Computed values

## Sr3Pd4Al4 in Immm
r2SCAN meta-GGA results
incompressibility: 75 GPa

## Pb4SeCl6 in Cm
r²SCAN+rVV10 results
calculated smallest direct gap including spin–orbit coupling (SOC): 2.08 eV

## sodium lead tin fluoride Na2PbSnF6 in R3, rhombohedral
r2SCAN meta-GGA results
average Bader charge of Na: 0.90 e
average Bader charge of Pb: 1.55 e
average Bader charge of Sn: 1.59 e
average Bader charge of F: -0.82 e

## intermetallic Rh2VSn in I4/mmm, tetragonal
r2SCAN meta-GGA results
number of electrons in occupied 4d states per Rh atom: 8.4
Rh 4d-band center vs. E_F (occupied states): -2.71 eV
number of electrons in occupied 3d states per V atom: 3.7
V 3d-band center vs. E_F (occupied states): -1.55 eV
number of electrons in occupied 5s states per Sn atom: 1.3
Sn 5s-band center vs. E_F (occupied states): -8.48 eV

## KScHBP2O9 in P-1
r2SCAN meta-GGA results
Sc quadrupolar coupling constant C_Q (absolute value): 7.85 MHz
highest NQR transition frequency for Sc: 1.67 MHz
H-site V_zz: 4.05 ×10²¹ V/m²
EFG asymmetry parameter η at the H site: 0.11
H quadrupolar coupling constant C_Q (absolute value): 0.280 MHz
highest NQR transition frequency for H: 0.218 MHz

## FeB-type CuYb
r2SCAN meta-GGA results
average Bader charge of Yb: 1.20 e
average Bader charge of Cu: -1.20 e

## intermetallic La2ScPd2 in P4/mbm, tetragonal
r2SCAN meta-GGA results
interband contribution to ε_2 at 0.5 eV: 73
interband contribution to ε_2 at 0.75 eV: 43
interband contribution to ε_2 at 1 eV: 40
interband contribution to ε_2 at 1.25 eV: 33
interband contribution to ε_2 at 1.5 eV: 23
interband contribution to ε_2 at 2 eV: 15

## BaAgZn2 in Cmcm
r2SCAN meta-GGA results
ρλ along the worst axis: 34.5 ×10⁻¹⁶ Ω m²